Simulation summary

1. h-BN [No. 194]: r2SCAN+rVV10 calculated band gap 4.11 eV; vs observed: band gap = 5.8 eV (hexagonal, 298 K)
2. GaIn6As5Sb2 [No. 160]: revPBE+D3(BJ) average volume per atom 29.3 Å3/atom
3. Cd6S3SeTe2 [No. 156]: PET-OMat-S (machine-learned potential) E_form -0.55 eV atom⁻¹
4. KBiTi2O6 [No. 225], at p = 4 GPa: PBE+SOC calculated band gap 1.09 eV; vs observed: K0.5Bi0.5TiO3 (alloy, P4mm) at ambient pressure: optical gap = 3.01 eV (ceramic, direct-gap Tauc plot, UV-visible Tauc plot)